First-principles data

Q: What does HSE06 give for H interstitial in an W(110)/amorphous Al2O3/W(110) stack (1.1 Å from the electrode's outer plane at interface 1, 8.8×10¹³ per cm²) (remark: one site in one model; another form of the defect shifts it differently; only its sign was checked against measurements)?
A: The shift of the electron barrier (positive if the effective work function rises) is -0.16 eV.

Task: estimate the r²SCAN ΔSCF result for a nearest-neighbor Ge_Si–O_i pair in beta-Si3N4 (charge 0, atom: N with 1 O at 1.51 Å, 2 Si at 1.77 to 1.83 Å and 1 Ge at 1.88 Å, 1.5 Å from the defect) (remark: such values missed their lab check).
Answer: core-level N 1s binding-energy shift (relative to the same site in the perfect crystal) 2.33 eV, core-level N 1s binding-energy shift (relative to the mean over N's sites in the perfect crystal) 2.44 eV, initial-state part of the N 1s shift (relative to the same site in the perfect crystal) 2.60 eV and final-state (screening) part of the N 1s shift (relative to the same site in the perfect crystal) -0.27 eV

Q: What does r²SCAN with a full core hole give for an O atom (neighbours Ga at 1.87 Å (which has 4 O), In at 2.22 Å (6 O), In at 2.32 Å (6 O)) in amorphous oxide with a metal composition of In:Ga:Zn = 4:2:3 (defect-free, quenched sample 1, 1 eV broadening, energy scale calibrated to ZnO's measured peak) (remark: not checked against measurements; a learned potential made the glass)?
A: The peak cross-section of the O K-edge absorption (1st of 2 peaks) is 1.06 Mb and the peak cross-section of the O K-edge absorption (2nd of 2 peaks) is 0.91 Mb.

Task: estimate the r2SCAN result for an O atom (bonded to 1 In, 2 Ga and 1 Zn; 3.73 Å from the defect) at interstitial H (charge -1; as a hydroxyl; nearest metals Zn at 2.4 Å, Zn at 2.5 Å, Zn at 2.6 Å, In at 3.3 Å and Ga at 3.4 Å) in amorphous InGaZnO4 of low density (5.53 g/cm³) (remark: not checked against measurements; a learned potential made the glass; it may ionize in a larger cell; metals trap two of the electrons, and in HSE06 such forms are almost never as stable as charge +1; includes a lasting rearrangement of the glass; without the cell's charged background, about 0.2 eV higher per unit of positive charge; with the core hole its sign may differ).
Answer: initial-state O 1s binding-energy shift (relative to its element's mean in the defect-free film) 0.42 eV and initial-state O 1s binding-energy shift (relative to the same atom without the defect) 0.03 eV

Task: estimate the RPBE ΔSCF on r²SCAN+rVV10 geometries result for a surface Rh atom (bonded to 9 Rh, and to Al of the adsorbate; level with the adsorbate-free surface's top heavy atom) beside intact adsorbed AlMe3 on bare Rh(111) (coverage 1.01 per nm²) (remark: its lab check passed, but had no case like this).
Answer: core-level Rh 3d5/2 binding energy (from the Fermi level, calibrated to one measured line) 306.80 eV and core-level Rh 3d5/2 binding-energy shift (relative to the substrate's own line) -0.42 eV

Q: What does HSE06 give for Al on Si's site next to In on Si's site in diamond cubic Si (Fd-3m) (charge -1, spin 1/2, about C3v symmetry, nucleus: Si with 4 Si at 2.35 to 2.36 Å, 3.68 Å from the atom with the most spin, mean of 3 alike) (remark: the isotropic part lacks core polarization)?
A: The principal ²⁹Si hyperfine value (smallest in size) is -16.4 MHz, the principal ²⁹Si hyperfine value (middle in size) is -17.0 MHz and the principal ²⁹Si hyperfine value (largest in size) is -27.1 MHz.

Task: estimate the r2SCAN result for CaHgSn (P63mc) (r2SCAN structure).
Answer: mean Fermi velocity 5.13 ×10⁵ m/s

Q: What does r2SCAN give for an In atom (bonded to 5 O; 2.81 Å from the defect) at interstitial H (charge -1; as a hydroxyl; nearest metals Zn at 2.3 Å, Ga at 2.4 Å, Zn at 2.7 Å, In at 2.8 Å and Ga at 2.8 Å) in amorphous oxide with a metal composition of In:Ga:Zn = 3:1:2 (remark: not checked against measurements; a learned potential made the glass; it may ionize in a larger cell; metals trap two of the electrons, and in HSE06 such forms are almost never as stable as charge +1; includes a lasting rearrangement of the glass; without the cell's charged background, about 0.2 eV higher per unit of positive charge; with the core hole its sign may differ)?
A: The initial-state In 1s binding-energy shift (relative to its element's mean in the defect-free film) is 0.20 eV and the initial-state In 1s binding-energy shift (relative to the same atom without the defect) is 0.10 eV.

Q: What does CCSD(T)//PBE0-D3(BJ) give for the gas-phase reaction [MgMe2]2 → 2 MgMe2 (remark: not checked against measurements)?
A: The dissociation enthalpy at 298 K is 106.6 kJ/mol.

Task: estimate the r2SCAN result for defect complex of an oxygen vacancy and an added nitrogen atom near the a-SiO2/a-InGaZnO4 heterointerface (3.3 Å into the amorphous InGaZnO4 from interface 1) (remark: one site in one model; includes a wider rearrangement of the stack; a lower structure may be missing; not checked against measurements).
Answer: binding energy (positive if bound) relative to a free N atom (charge +2 before and after) 1.48 eV and binding energy (positive if bound) relative to a free N atom (Fermi level at the CBM of amorphous InGaZnO4) 3.21 eV

Task: estimate the rev-vdW-DF2 result for the Si-terminated TaSi2(10-12) slab with one N atom substituted for Si in its uppermost atomic plane (N relaxes off the site) (remark: this method missed its lab check on pure metals).
Answer: substitution energy (N taken from gaseous NH3 minus 3/2 H2, Si returned to solid Si) 1.20 eV and segregation energy (from the like site 4.2 Å deep, negative if this site is favored) -1.71 eV

Q: What does ωB97M-V//ωB97X-D3(BJ) give for TiF⁺ → Ti⁺ + F in the gas phase (remark: not checked against measurements; unsure, as CCSD(T) disagrees)?
A: The dissociation energy at 0 K is 5.52 eV.

Q: What does optB88-vdW//rev-vdW-DF2 give for H2 on the Si/Ti-terminated (0001) surface of Ti5Si3 (remark: the same calculation in rev-vdW-DF2 missed its lab check; the program warned about an electronic state)?
A: The adsorption energy (negative if bound) is -0.36 eV.

Q: What does ωB97M-V//ωB97X-D3(BJ) give for the gas-phase dissociation BMe(NEt2)⁻ → BMe + NEt2⁻ (remark: not checked against measurements; more diffuse functions might bind the anion more; the ion is at best metastable)?
A: The dissociation energy at 0 K is 3.26 eV.

Task: estimate the PBEsol + Boltzmann transport with a constant relaxation time result for Sr2Rh5B4 (Fmmm) (r2SCAN structure, axes a < b < c) (remark: the same calculation in r2SCAN missed its lab check on Hall coefficients for a constant mean free path).
Answer: ordinary weak-field Hall coefficient at 295 K (negative if electron-like) (field along a) 3.65 ×10⁻¹⁰ m³/C, ordinary weak-field Hall coefficient at 295 K (negative if electron-like) (field along b) 7.22 ×10⁻¹⁰ m³/C, ordinary weak-field Hall coefficient at 295 K (negative if electron-like) (field along c) 7.53 ×10⁻¹⁰ m³/C and ordinary weak-field Hall coefficient at 295 K (negative if electron-like) (averaged over directions) 6.13 ×10⁻¹⁰ m³/C

Task: estimate the PBEsol ΔSCF on r²SCAN+rVV10 geometries result for a C atom (in C2H5S; bonded to 3 H and C) of the adsorbed product of the step OH* + EtSH → SEt* + H2O on hydroxylated cubic bixbyite Y2O3(111) (3.1 bridging OH/nm²) (coverage 0.52 per nm²) (remark: not checked against measurements; the product may have lower forms).
Answer: core-level C 1s binding-energy shift (relative to C bonded to 3 H and C in gaseous EtSH) -1.55 eV

Q: What does RPBE//rev-vdW-DF2 give for formation of cyclo[C(CH2CH3)(O)CCHCHCH]* and H* from cyclo[C(CH2CH3)(O)CHCHCHCH]* on the Ru(10-15) facet (remark: not checked against measurements)?
A: The reaction energy (each species adsorbed separately) is 0.13 eV.

Task: estimate the transition-state theory on optB88-vdW//r²SCAN+rVV10 result for dimethylbis(methylcyclopentadienyl)hafnium adsorbed on a full inhibitor layer of butanethiol (bound by BuSH + OH* → C4H9S* + H2O; 3.3 per nm²), less one molecule per cell, on amorphous HfO2 with 6.7 OH per nm² (1.19 nm² cell) (remark: not checked against measurements; one patch of a glass that a learned potential made; with estimated vibrations).
Answer: Arrhenius activation energy of molecular desorption (250 °C) 1.05 eV, log10 of the rate constant of molecular desorption in s⁻¹ (150 °C) 5.8, log10 of the rate constant of molecular desorption in s⁻¹ (250 °C) 8.2 and log10 of the rate constant of molecular desorption in s⁻¹ (350 °C) 9.8

Q: What does HSE06 give for a nearest-neighbor Li_Ga–Li_Ga pair in beta-Ga2O3 (in its lowest form at each charge) (remark: the supercell may bias an open shell's anisotropy; not checked against measurements)?
A: The transition level above the valence band top at a hydrostatic volume change of -1.5% (0/-1) is 2.050 eV, the transition level above the valence band top at a hydrostatic volume change of +1.5% (0/-1) is 2.083 eV, the transition level above the valence band top at -2% biaxial strain in the (001) plane (0/-1) is 1.941 eV, the transition level above the valence band top at +2% biaxial strain in the (001) plane (0/-1) is 2.083 eV, the transition level above the valence band top at -1% strain under uniaxial stress along [100] (0/-1) is 2.017 eV and the transition level above the valence band top at +1% strain under uniaxial stress along [100] (0/-1) is 2.112 eV.

Q: What does HSE06 give for v_Ga-mediated B_Ga diffusion in α-GaN (path: the lowest for long-range travel, charge -3) (remark: a rival form or path lies close; not checked against measurements)?
A: The lowest principal value of the saddle's elastic dipole less the ground state's orientation average (positive if it expands the crystal) is 3.1 eV, the middle principal value of the saddle's elastic dipole less the ground state's orientation average (positive if it expands the crystal) is 7.2 eV and the highest principal value of the saddle's elastic dipole less the ground state's orientation average (positive if it expands the crystal) is 15.5 eV.

Q: What does LAK on r²SCAN geometries give for an O atom (bonded to 1 In and 2 Zn; to 2 In and 2 Zn without the defect; 3.02 Å from the defect) at an O vacancy holding two H (charge +2; as one H on metal and a hydroxyl; the missing O was bonded to 1 In, 1 Ga and 1 Zn; nearest metals Zn at 1.7 Å, Ga at 2.0 Å, In at 2.8 Å, Zn at 3.3 Å and Zn at 3.3 Å) in amorphous oxide with a metal composition of In:Ga:Zn = 5:1:6 (remark: such values missed their lab check; a learned potential made the glass)?
A: The quadrupole coupling C_Q of ¹⁷O is 3.40 MHz.

Q: What does HSE06-D3(BJ)//r²SCAN+rVV10 give for the reaction Cl* + H* → HCl(g) (recombinative desorption) at two neighbouring top atoms (Ge-Cl and Ge-H) on otherwise H-covered Si(111) (1.15 nm² cell) (remark: not checked against measurements; a state with two lone dangling bonds may have a lower, spin-polarized form)?
A: The reaction energy (to the separated products) is 2.50 eV, the reaction energy (to the adsorbed products, before desorption) is 2.17 eV and the desorption energy of the gaseous product is 0.33 eV.

Q: What does TASK give for a Zn vacancy near the interface of amorphous HfO2 on amorphous InGaZn4O7 (2.2 Å into the amorphous InGaZn4O7 from interface 1) (remark: one site in one model; one charge is only metastable; the glass itself may hold the carrier; the defect moves or rebonds away from this site; includes a wider rearrangement of the stack; the same calculation in HSE06 missed its lab check)?
A: The transition level above valence band of amorphous InGaZn4O7 (+2/+1) is -0.10 eV.

Task: estimate the r²SCAN + defect scattering theory result for Cl incorporated on the Al sublattice in Al2Ti (Cmmm, no. 65) (Al(2b) site, setting with a < b) (remark: not checked against measurements).
Answer: residual resistivity in the dilute limit (averaged over directions) 30.7 μΩ cm per at.%, residual resistivity in the dilute limit (along a) 18.6 μΩ cm per at.%, residual resistivity in the dilute limit (along b) 26.8 μΩ cm per at.% and residual resistivity in the dilute limit (along c) 46.8 μΩ cm per at.%

Task: estimate the detailed balance with unit sticking on rev-vdW-DF2 result for the SiH2I2 adsorbate on the Si termination of hexagonal MoSi2(10-11) (remark: this method missed its lab check on binding energies).
Answer: log10 of the desorption rate constant in s⁻¹ (200 °C) 10.6, log10 of the desorption rate constant in s⁻¹ (300 °C) 11.6 and log10 of the desorption rate constant in s⁻¹ (400 °C) 12.2

Q: What does a collision-limit estimate on CCSD(T)//PBE0-D3(BJ) give for the gas-phase reaction W(C2H4)(CO)5 → W(CO)5 + C2H4 (remark: not checked against measurements)?
A: The log10 of an upper bound on the high-pressure rate constant in s⁻¹ (200 °C) is 2.7, the log10 of an upper bound on the high-pressure rate constant in s⁻¹ (300 °C) is 5.4 and the log10 of an upper bound on the high-pressure rate constant in s⁻¹ (400 °C) is 7.3.

Task: estimate the LAK on r²SCAN geometries result for an O atom (bonded to 2 In and 1 Ga; 3.15 Å from the defect) at an O vacancy holding one H (charge -1; as H on metal; the missing O was bonded to 3 In and 1 Zn; nearest metals Zn at 1.9 Å, In at 2.2 Å, In at 2.2 Å, In at 2.8 Å and Zn at 3.5 Å) in amorphous oxide with a metal composition of In:Ga:Zn = 2:1:1 (remark: such values missed their lab check; a learned potential made the glass; it may ionize in a larger cell; metals trap two of the electrons, and in HSE06 such forms are almost never as stable as charge +1).
Answer: quadrupole coupling C_Q of ¹⁷O 4.67 MHz

Q: What does r2SCAN give for an O atom (bonded to 3 Ga; to 3 Ga and 1 Zn without the defect; 3.97 Å from the defect) at interstitial H (charge +1; as a hydroxyl; nearest metals Zn at 2.3 Å, Ga at 2.5 Å, In at 2.7 Å, Zn at 2.8 Å and Ga at 3.0 Å) in amorphous oxide with a metal composition of In:Ga:Zn = 1:2:1 (remark: not checked against measurements; a learned potential made the glass; includes a lasting rearrangement of the glass; without the cell's charged background, about 0.2 eV higher per unit of positive charge; with the core hole its sign may differ)?
A: The initial-state O 1s binding-energy shift (relative to its element's mean in the defect-free film) is 0.01 eV and the initial-state O 1s binding-energy shift (relative to the same atom without the defect) is -0.23 eV.

Task: estimate the binary-encounter-Bethe (BEB) theory on Hartree-Fock orbitals with an ωB97M-V threshold result for gaseous SnCl2(py) (name: dichloro(pyridine)tin) (remark: not checked against measurements).
Answer: total electron-impact ionization cross section at 70 eV 21.8 Å², total electron-impact ionization cross section at 100 eV 21.0 Å², total electron-impact ionization cross section at 200 eV 16.3 Å², total electron-impact ionization cross section at 500 eV 9.40 Å² and total electron-impact ionization cross section at 1000 eV 5.66 Å²

Q: What does rev-vdW-DF2 give for the band of the C-C stretch of CH3 bonded to C (mixed with the N-C stretch of CH3 bonded to N; one mode per cell) at the reacting site before the step O-H* + O-Hf(NEtMe)3* → (O)2Hf(NEtMe)2* + HNEtMe (earlier: Hf(NEtMe)4 binds at O-H and loses NEtMe as HNEtMe) on a-SiO2 with 4.1 surface OH sites per nm² (1.5 nm² cell) (remark: not checked against measurements; one small patch, and a learned potential made the glass)?
A: The infrared intensity (per cell, field normal to the surface) is 3.4 km/mol.

Task: estimate the HSE06 (partly with r²SCAN force constants) + T-matrix and Boltzmann transport result for the point defect O_N in c-BN (charge +1, no free-carrier scattering, 1e20 defects/cm³) (remark: the same calculation in r2SCAN missed its lab check on dopants that give free carriers; the defect's scattering is probably a little low).
Answer: lattice thermal conductivity at 300 K (with only the defect's force-constant change) 741 W/(m K)

Q: What does DD-PBE0 on r²SCAN geometries give for Zn_i in amorphous Al2SiO5 (charge +2, Fermi level at mid-gap, mean over cells' lowest sites) (remark: not checked against measurements; a learned potential made the glass)?
A: The solution energy (against a free Zn atom) is -1.67 eV.